Computed values

Ba2LaAg5S6 (space group C2/m), holes
functional: r²SCAN + SOC
S (900 K, doping 1e+18 cm⁻³): 705 μV/K
S (900 K, doping 1e+19 cm⁻³): 507 μV/K
S (900 K, doping 1e+20 cm⁻³): 313 μV/K
S (900 K, doping 1e+21 cm⁻³): 146 μV/K

Y3CuSiS7 (space group P63), electrons
functional: HSE06 + SOC
S (900 K, doping 1e+18 cm⁻³): -639 μV/K
S (900 K, doping 1e+19 cm⁻³): -441 μV/K
S (900 K, doping 1e+20 cm⁻³): -244 μV/K
S (900 K, doping 1e+21 cm⁻³): -59 μV/K

AgScP2Se6 (space group P-31c, no. 163), holes
functional: r²SCAN + SOC
S (900 K, doping 1e+18 cm⁻³): 797 μV/K
S (900 K, doping 1e+19 cm⁻³): 600 μV/K
S (900 K, doping 1e+20 cm⁻³): 402 μV/K
S (900 K, doping 1e+21 cm⁻³): 207 μV/K

SnS2 (space group Fd-3m), electrons
functional: r²SCAN + SOC
S (900 K, doping 1e+18 cm⁻³): -631 μV/K
S (900 K, doping 1e+19 cm⁻³): -434 μV/K
S (900 K, doping 1e+20 cm⁻³): -241 μV/K
S (900 K, doping 1e+21 cm⁻³): -86 μV/K

tetragonal BTO, electrons
functional: r²SCAN + SOC
S (900 K, doping 1e+18 cm⁻³): -675 μV/K
S (900 K, doping 1e+19 cm⁻³): -477 μV/K
S (900 K, doping 1e+20 cm⁻³): -281 μV/K
S (900 K, doping 1e+21 cm⁻³): -105 μV/K

Pb2O(OH)I (space group C2/m), holes
functional: r²SCAN + SOC
S (900 K, doping 1e+18 cm⁻³): 742 μV/K
S (900 K, doping 1e+19 cm⁻³): 544 μV/K
S (900 K, doping 1e+20 cm⁻³): 346 μV/K
S (900 K, doping 1e+21 cm⁻³): 151 μV/K

Ca2P2O7·2H2O (space group P-1, no. 2), electrons
functional: HSE06 + SOC
S (900 K, doping 1e+18 cm⁻³): -557 μV/K
S (900 K, doping 1e+19 cm⁻³): -360 μV/K
S (900 K, doping 1e+20 cm⁻³): -174 μV/K

Ta2PdSe2S4 (space group C2/m, no. 12), holes
functional: HSE06 + SOC
S (900 K, doping 1e+18 cm⁻³): -6 μV/K
S (900 K, doping 1e+19 cm⁻³): -5 μV/K
S (900 K, doping 1e+20 cm⁻³): 4 μV/K
S (900 K, doping 1e+21 cm⁻³): 16 μV/K